Compound  Symmetry  System  Functional  Net magnetic moment [μB/atom]  expt.
Fe6AlSi  #123  -  r²SCAN-L  1.69  Fe3Al0.5Si0.5 (alloy, Fm-3m): saturation moment per atom = 1.18 μB (spontaneous magnetisation at 300 K, vibrating sample magnetometer)
Fe3Co4Ge2  #164  -  HSE  1.78  -
VS  P63mc  -  r²SCAN  1.50  -
TaRhCoZn  #216  -  r²SCAN  0.26  -
MnCu3Zn4  P4/mmm  -  GGA-PBEsol  0.33  -
GdNiSi  #109  -  r²SCAN  2.43  -
Heusler NbCo2Al  Fm-3m  spins parallel  LDA  0.44  NbCo2Al (L2_1, Fm-3m): saturation moment per atom = 0.338 μB
SiMnSe4  C2/m  +1% biaxial strain in the (100) plane, other dimensions held  optB86b-vdW  0.47  -
MnCoF6  #148  -  GGA-PBEsol  0.00  -
Mn12Si5  #155  -  r²SCAN  2.23  -
Mn5Fe2Pd7  #123  lattice fixed to that of Mn5Fe2Ni7  r²SCAN  2.06  -
CoNi2Al  #123  -  MS-B86bl  0.52  -